First-principles data

## Al1 Ca1 Pd1 Si2 [#119]
MACE-MPA-0 (machine-learned potential) results
shear modulus (VRH average): 43.40 GPa
aggregate Young's modulus Y (VRH): 113.4 GPa
elastic constant C11: 154.2 GPa
elastic constant C12: 45.20 GPa
elastic constant C13: 76.88 GPa
elastic constant C33: 184.5 GPa

## Al3 In2 N5 [#160], Er on the In site (site 2 of 2), 1 out of 6
DFT-r2SCAN results
M_tot per cell: 3 Bohr magnetons
largest local magnetic moment (spin contribution): 2.930 Bohr magnetons